Relaxed structures from a DFT study of Cu on In's site at the perfect screw dislocation in InP (F-43m)

They can include metastable forms and reference structures, such as a clean host or a free molecule. Learned potentials proposed many of the starting structures, and made any amorphous part.

The defect in the dipole's cell (CuIn287P288, charge -1, net moment 1 μB), relaxed in r2SCAN:
576
Lattice="22.1075 -20.4519 2.0873 21.4886 20.4519 -2.0897 0 0 16.707" pbc="T T T"
In 31.325 10.653 -1.019
P 14.398 9.72 -0.792
P 28.902 9.841 -0.794
In 14.386 7.159 -0.706
P 26.491 6.437 -0.602
P 21.65 9.805 -0.568
In 16.804 10.59 -0.634
In 24.06 10.68 -0.611
P 16.804 13.148 -0.599
In 26.47 14.113 -0.632
P 19.25 6.373 -0.543
In 21.655 7.247 -0.521
P 24.056 13.237 -0.537
In 19.209 14.023 -0.507
In 19.268 3.817 -0.382
P 19.187 16.577 -0.343
In 21.588 17.461 -0.322
In 42.37 0.416 0.031
In 24.189 0.459 -0.018
P 21.503 20.008 -0.026
In 6.06 0.487 0.114
P 26.766 -3.783 0.43
In 14.672 -3.057 0.416
P 5.929 3.03 0.418
In 37.413 3.75 0.44
In 29.195 -2.947 0.554
P 35.001 2.842 0.61
In 8.349 3.821 0.675
In 12.286 -6.519 0.829
P 12.321 -4.007 0.789
P 8.334 6.399 0.786
P 31.626 -7.207 0.875
In 32.556 7.213 0.922
P 10.749 9.776 1.02
P 32.55 9.775 1.027
In 10.749 7.204 1.124
P 9.842 -7.244 1.194
In 34.014 -6.335 1.249
P 30.128 6.436 1.239
In 13.168 10.595 1.249
In 27.693 10.693 1.326
P 33.946 -3.73 1.373
P 13.216 2.866 1.367
In 30.105 3.891 1.392
P 15.611 6.327 1.417
P 27.694 13.252 1.421
In 18.018 7.195 1.528
In 25.277 7.281 1.495
P 18.018 9.756 1.468
P 25.277 9.837 1.465
In 20.425 10.629 1.522
In 15.577 14.009 1.47
In 36.402 -3.02 1.642
In 7.372 -2.866 1.589
P 11.091 -0.668 1.649
P 27.709 3.024 1.642
In 15.607 3.76 1.574
P 22.871 6.405 1.574
P 20.418 13.187 1.578
In 22.825 14.063 1.57
P 4.962 -3.782 1.654
P 20.49 2.964 1.736
In 22.888 3.849 1.733
P 22.794 16.615 1.747
P 36.213 -0.478 2.002
In 13.393 0.334 1.984
P 18.192 -0.47 2.104
P 25.417 -0.401 2.087
In 20.58 0.418 2.062
In 38.662 0.385 2.101
In 2.397 0.452 2.079
In 27.816 0.5 2.132
P 7.26 -0.347 2.196
P 20.81 -17.486 2.404
In 23.214 -16.602 2.413
P 23.109 -3.83 2.398
In 18.272 -3.017 2.388
P 15.876 -3.894 2.524
In 25.509 -2.94 2.47
P 38.642 2.925 2.499
In 4.73 3.871 2.522
P 23.185 -14.045 2.565
In 18.328 -13.26 2.605
In 25.594 -13.177 2.646
In 20.734 -9.822 2.617
P 20.729 -7.264 2.562
In 23.134 -6.385 2.575
P 15.916 -14.139 2.706
P 18.326 -10.701 2.669
P 25.592 -10.614 2.675
P 28.006 -7.174 2.732
In 15.887 -6.446 2.669
In 28 -9.736 2.819
P 30.452 -3.736 2.754
In 11.051 -2.969 2.822
In 33.713 3.715 2.842
In 13.483 -9.858 2.886
P 13.484 -7.307 2.925
In 30.424 -6.311 2.923
P 9.55 3.103 2.854
P 33.775 6.298 2.946
In 9.523 0.563 3.193
In 31.331 10.655 3.157
P 35.279 -7.296 3.3
In 8.625 -6.334 3.331
P 31.365 2.803 3.28
P 11.982 6.343 3.266
In 11.982 3.765 3.377
In 28.918 7.265 3.37
P 14.38 9.762 3.382
P 28.911 9.826 3.385
In 14.389 7.194 3.47
In 16.794 10.604 3.538
In 26.459 14.093 3.536
P 8.659 -3.774 3.554
In 32.796 -2.879 3.585
P 19.239 6.353 3.634
P 26.497 6.437 3.573
P 21.643 9.791 3.608
In 24.052 10.666 3.566
P 16.788 13.165 3.57
P 24.047 13.222 3.638
P 37.67 -3.888 3.695
P 16.846 2.913 3.713
In 26.503 3.884 3.732
In 21.645 7.233 3.655
In 19.197 14.032 3.669
In 3.711 -2.953 3.781
In 40.072 -3.017 3.836
P 24.107 2.999 3.834
In 19.251 3.794 3.797
P 19.166 16.589 3.832
In 21.57 17.471 3.858
P 39.994 -0.467 4.107
In 16.889 0.373 4.134
In 24.191 0.45 4.139
Cu 31.078 0.744 4.074
P 14.462 -0.499 4.228
P 3.534 -0.418 4.165
P 21.811 -0.444 4.157
P 29.119 -0.317 4.183
In 42.388 0.42 4.156
P 21.457 20.017 4.157
In 5.912 0.449 4.252
In 35.16 0.374 4.261
P 24.432 -17.453 4.48
In 19.567 -16.653 4.511
P 19.496 -3.876 4.483
In 21.891 -2.99 4.465
In 19.514 -6.429 4.647
P 26.739 -3.787 4.6
In 14.636 -3.037 4.598
P 5.945 3.016 4.6
In 37.419 3.78 4.641
P 19.55 -14.094 4.676
P 26.806 -14.023 4.74
In 21.959 -13.215 4.658
P 21.954 -10.656 4.706
In 24.364 -9.781 4.748
P 17.112 -7.309 4.739
P 24.358 -7.222 4.681
In 29.121 -2.832 4.703
In 14.697 -13.3 4.835
In 17.111 -9.864 4.771
In 26.766 -6.341 4.785
P 32.807 -0.477 4.793
P 35.027 2.899 4.842
In 29.216 -13.174 4.923
P 14.707 -10.743 4.928
P 29.21 -10.615 4.921
In 8.33 3.963 4.903
P 31.634 -7.245 5.047
In 12.237 -6.399 5.011
P 12.216 -3.824 4.953
P 8.314 6.499 4.977
In 32.539 7.187 5.076
In 31.63 -9.806 5.155
P 10.75 9.791 5.201
P 32.546 9.754 5.198
In 10.755 7.225 5.303
P 9.833 -7.234 5.374
In 34.076 -6.538 5.397
In 30.169 3.733 5.405
P 30.139 6.332 5.399
P 34.139 -4.018 5.474
In 13.17 10.597 5.463
In 27.686 10.69 5.491
P 13.204 2.825 5.579
P 15.604 6.313 5.587
P 18.014 9.754 5.636
P 25.273 9.83 5.641
P 27.679 13.246 5.596
In 7.361 -2.933 5.727
P 22.87 6.402 5.749
In 18.012 7.191 5.702
In 25.277 7.272 5.667
In 20.423 10.63 5.694
P 20.419 13.189 5.747
In 15.58 13.99 5.665
In 22.828 14.068 5.742
P 4.944 -3.807 5.825
In 36.493 -3.067 5.816
P 27.727 3.022 5.808
In 15.603 3.742 5.762
P 20.493 2.963 5.91
In 22.892 3.846 5.905
P 22.8 16.623 5.915
In 27.761 0.474 6.143
In 9.435 0.563 6.093
P 18.203 -0.483 6.205
P 36.563 -0.528 6.166
In 20.584 0.414 6.201
P 7.097 -0.427 6.319
P 25.376 -0.409 6.266
In 38.893 0.404 6.262
In 2.363 0.455 6.29
In 13.336 0.327 6.399
In 18.269 -3.027 6.549
P 20.804 -17.488 6.569
In 23.207 -16.607 6.578
P 23.106 -3.834 6.585
In 25.506 -2.945 6.644
P 23.183 -14.051 6.737
P 20.73 -7.264 6.745
P 15.879 -3.917 6.666
P 38.687 2.93 6.669
In 4.715 3.877 6.673
In 18.334 -13.249 6.784
In 25.591 -13.178 6.82
P 25.582 -10.62 6.848
In 20.737 -9.82 6.796
In 15.889 -6.47 6.829
In 23.135 -6.388 6.753
P 15.927 -14.116 6.901
P 18.33 -10.693 6.852
P 27.987 -7.204 6.899
P 30.413 -3.802 6.866
In 13.479 -9.883 7.028
In 27.994 -9.762 6.986
P 13.482 -7.33 7.038
P 32.985 -0.653 7.027
P 9.529 3.005 6.989
In 33.737 3.766 7.017
In 30.401 -6.356 7.08
P 33.766 6.336 7.129
In 11.046 -3.131 7.159
In 31.323 10.638 7.326
P 11.967 6.338 7.44
P 35.274 -7.296 7.55
In 8.609 -6.357 7.514
In 32.847 -3.161 7.469
In 11.937 3.767 7.54
In 28.912 7.256 7.486
P 28.904 9.817 7.54
P 11.146 -0.61 7.611
P 31.335 2.967 7.559
In 14.388 7.162 7.647
P 14.397 9.721 7.557
P 8.612 -3.8 7.743
P 26.498 6.425 7.744
In 16.803 10.588 7.718
In 24.058 10.679 7.739
In 26.464 14.11 7.714
P 19.249 6.374 7.81
In 21.655 7.247 7.83
P 21.647 9.805 7.784
P 16.803 13.146 7.752
P 24.05 13.237 7.815
In 19.207 14.022 7.847
P 37.677 -3.909 7.917
P 16.882 2.931 7.894
In 26.522 3.869 7.897
In 40.072 -3.024 8.034
In 3.716 -2.938 7.953
P 24.114 3.004 8.01
In 19.276 3.819 7.971
P 19.187 16.576 8.011
In 21.586 17.461 8.034
In 35.171 0.334 8.151
P 3.595 -0.399 8.34
P 21.774 -0.436 8.337
P 28.904 -0.418 8.309
In 17.092 0.399 8.3
In 24.161 0.458 8.312
P 21.49 20.007 8.332
P 14.761 -0.539 8.371
P 40.001 -0.479 8.359
In 42.382 0.419 8.375
In 5.993 0.496 8.459
In 31.254 0.538 8.491
In 21.877 -2.983 8.639
P 24.417 -17.447 8.656
In 19.594 -16.633 8.69
P 19.48 -3.869 8.66
In 21.971 -13.209 8.833
In 19.507 -6.424 8.825
P 26.749 -3.801 8.775
In 14.697 -3.075 8.769
P 5.913 3.04 8.771
In 37.415 3.748 8.795
P 19.564 -14.082 8.852
P 26.803 -14.015 8.916
P 21.96 -10.653 8.883
In 24.368 -9.782 8.927
P 17.102 -7.298 8.921
P 24.359 -7.225 8.859
In 29.162 -2.922 8.872
In 14.693 -13.268 9.016
In 17.105 -9.856 8.951
In 26.767 -6.354 8.958
P 35.015 2.825 8.974
In 8.317 3.878 9.037
In 29.204 -13.137 9.132
P 14.691 -10.707 9.112
P 29.211 -10.583 9.11
P 12.348 -4.041 9.125
P 8.32 6.441 9.138
P 31.631 -7.218 9.223
In 12.287 -6.559 9.184
In 31.64 -9.786 9.338
In 32.556 7.234 9.26
P 10.749 9.781 9.375
P 32.553 9.793 9.382
P 9.84 -7.255 9.543
In 10.745 7.214 9.481
In 34.036 -6.394 9.595
In 30.131 3.955 9.628
P 30.119 6.489 9.582
In 13.174 10.581 9.609
P 34.014 -3.805 9.695
P 13.231 2.892 9.723
In 27.699 10.7 9.655
P 15.615 6.34 9.773
In 25.284 7.285 9.833
P 18.019 9.761 9.823
P 25.283 9.842 9.813
P 27.701 13.262 9.762
In 15.585 13.995 9.829
In 7.347 -2.873 9.924
P 11.145 -0.612 9.88
In 15.627 3.777 9.932
P 22.877 6.411 9.924
In 18.024 7.202 9.883
In 20.428 10.633 9.876
P 20.418 13.19 9.934
In 22.826 14.065 9.925
P 4.945 -3.784 10.002
In 36.448 -3.043 9.991
P 27.748 3.02 9.986
P 20.499 2.969 10.09
In 22.896 3.855 10.079
P 22.792 16.618 10.105
P 36.298 -0.494 10.316
In 13.462 0.377 10.332
P 25.352 -0.411 10.441
In 20.593 0.424 10.417
In 38.726 0.386 10.434
In 2.378 0.456 10.443
In 27.729 0.463 10.373
P 18.211 -0.469 10.452
P 7.216 -0.351 10.509
In 18.284 -3.017 10.742
P 20.813 -17.485 10.752
In 23.214 -16.598 10.764
P 23.103 -3.835 10.753
In 25.502 -2.949 10.81
P 38.665 2.924 10.843
P 23.184 -14.043 10.918
P 20.729 -7.266 10.918
In 23.134 -6.389 10.927
P 15.89 -3.899 10.879
In 4.72 3.878 10.877
In 18.332 -13.261 10.958
In 25.592 -13.173 11
P 18.329 -10.701 11.024
P 25.589 -10.612 11.028
In 20.737 -9.824 10.97
In 15.896 -6.451 11.021
P 15.922 -14.14 11.063
P 28.002 -7.175 11.082
P 30.46 -3.754 11.076
In 11.047 -2.998 11.091
In 13.488 -9.855 11.241
In 27.997 -9.735 11.172
P 9.552 3.15 11.177
In 33.79 3.784 11.153
P 13.492 -7.304 11.284
In 30.424 -6.33 11.268
P 33.789 6.349 11.294
In 9.464 0.608 11.395
In 31.304 0.587 11.42
In 31.335 10.685 11.506
P 11.983 6.357 11.618
P 35.288 -7.314 11.666
In 8.632 -6.322 11.675
P 31.356 3.126 11.7
In 11.992 3.783 11.738
In 28.897 7.321 11.697
P 14.382 9.767 11.747
P 28.908 9.871 11.731
In 14.393 7.2 11.83
P 8.664 -3.751 11.882
In 32.846 -3.051 11.861
P 26.497 6.447 11.921
In 16.798 10.606 11.897
In 24.061 10.671 11.916
P 16.79 13.167 11.935
In 26.469 14.097 11.888
In 26.511 3.892 12.046
P 19.247 6.362 11.988
In 21.653 7.24 12.006
P 21.651 9.798 11.961
P 24.056 13.227 11.99
In 19.199 14.034 12.028
P 37.684 -3.9 12.059
In 3.709 -2.951 12.14
P 16.861 2.925 12.067
In 19.264 3.804 12.15
In 40.084 -3.02 12.197
P 24.115 3.011 12.186
P 19.167 16.591 12.199
In 21.573 17.472 12.22
P 14.504 -0.492 12.545
P 40.003 -0.47 12.471
P 3.533 -0.416 12.518
P 21.807 -0.439 12.524
P 29.077 -0.33 12.473
In 16.919 0.385 12.478
In 35.313 0.387 12.539
In 42.396 0.419 12.524
In 24.177 0.467 12.501
P 21.465 20.019 12.526
In 5.91 0.453 12.602
P 24.425 -17.449 12.836
P 19.501 -3.87 12.843
In 21.897 -2.985 12.822
In 19.585 -16.647 12.863
P 26.747 -3.778 12.946
In 14.637 -3.033 12.939
P 5.946 3.02 12.946
P 19.558 -14.089 13.03
In 21.966 -13.21 13.014
P 24.362 -7.215 13.035
In 19.52 -6.423 13.003
In 29.143 -2.866 13.027
P 33.005 -0.625 12.958
In 37.457 3.788 12.982
P 26.801 -14.017 13.095
P 21.959 -10.65 13.061
In 17.122 -9.853 13.126
In 24.369 -9.776 13.105
P 17.119 -7.299 13.097
In 26.772 -6.339 13.137
P 35.058 2.893 13.15
In 14.718 -13.274 13.184
In 29.208 -13.159 13.286
P 14.717 -10.722 13.286
P 29.205 -10.603 13.279
P 12.204 -3.775 13.269
In 8.333 3.965 13.253
P 8.316 6.502 13.327
P 31.634 -7.246 13.401
In 12.237 -6.358 13.351
In 32.557 7.234 13.426
In 31.63 -9.808 13.512
P 10.75 9.795 13.558
P 32.551 9.794 13.55
P 9.837 -7.204 13.726
In 10.756 7.226 13.661
In 34.083 -6.57 13.766
P 34.141 -4.047 13.846
In 30.095 3.944 13.793
P 30.121 6.483 13.761
In 13.168 10.602 13.829
P 13.222 2.839 13.91
P 15.613 6.322 13.942
In 27.689 10.706 13.853
In 25.279 7.28 14.019
P 18.021 9.76 13.992
P 25.278 9.837 13.995
In 20.43 10.633 14.048
P 27.689 13.261 13.953
In 15.576 13.994 14.027
In 7.375 -2.915 14.086
In 15.61 3.753 14.113
P 22.873 6.408 14.103
In 18.019 7.198 14.057
P 20.427 13.192 14.103
In 22.837 14.071 14.096
P 4.96 -3.802 14.173
In 36.497 -3.085 14.171
P 27.718 3.058 14.159
In 9.498 0.525 14.297
P 20.496 2.967 14.265
In 22.892 3.854 14.258
P 22.814 16.626 14.27
P 36.568 -0.537 14.527
In 27.757 0.515 14.486
P 18.199 -0.473 14.568
P 7.141 -0.406 14.64
P 25.396 -0.402 14.615
In 20.581 0.42 14.569
In 38.907 0.401 14.628
In 13.309 0.315 14.673
In 2.378 0.451 14.657
P 20.809 -17.487 14.927
In 23.21 -16.605 14.939
P 23.12 -3.823 14.941
In 18.263 -3.018 14.902
P 15.87 -3.901 15.02
In 25.525 -2.945 15.002
P 38.692 2.928 15.024
In 4.725 3.87 15.029
P 23.185 -14.049 15.095
In 18.345 -13.242 15.137
P 20.736 -7.255 15.101
In 23.143 -6.379 15.11
In 25.594 -13.176 15.181
P 18.336 -10.685 15.208
P 25.584 -10.617 15.206
In 20.744 -9.812 15.152
In 15.889 -6.451 15.181
P 30.4 -3.797 15.215
P 33.002 -0.635 15.197
P 15.936 -14.11 15.251
In 27.995 -9.76 15.349
P 27.986 -7.199 15.256
P 9.541 2.964 15.302
In 33.814 3.797 15.316
In 13.484 -9.847 15.378
P 13.478 -7.294 15.384
In 30.402 -6.362 15.435
In 11.062 -3.047 15.508
P 33.774 6.357 15.471
In 32.822 -3.153 15.807
P 11.177 -0.537 15.85
P 11.969 6.325 15.79
P 35.266 -7.288 15.931
In 8.618 -6.328 15.875
P 31.346 3.156 15.873
In 11.938 3.745 15.878
In 28.898 7.29 15.893
In 31.01 0.699 15.956
P 8.631 -3.773 16.099
P 16.876 2.927 16.247
P 37.659 -3.903 16.288
In 3.734 -2.938 16.31
In 26.499 3.885 16.259
In 40.059 -3.021 16.396
P 24.105 3.002 16.364
In 35.198 0.385 16.493
P 14.723 -0.525 16.709
P 39.981 -0.478 16.739
P 3.643 -0.397 16.693
P 21.791 -0.43 16.695
P 28.922 -0.407 16.696
In 17.057 0.39 16.659
P 24.423 -17.449 17.015
In 19.6 -16.631 17.047
P 19.479 -3.86 17.013
In 21.879 -2.978 16.995
P 19.566 -14.08 17.208
In 21.973 -13.206 17.19
P 21.963 -10.649 17.238
P 24.367 -7.217 17.215
In 19.507 -6.416 17.178
P 26.81 -14.021 17.273
In 17.108 -9.844 17.304
In 24.372 -9.776 17.284
P 17.1 -7.287 17.274
In 26.776 -6.343 17.319
In 14.704 -13.251 17.364
In 29.215 -13.151 17.496
P 14.692 -10.691 17.459
P 29.215 -10.592 17.468
In 31.641 -9.78 17.695
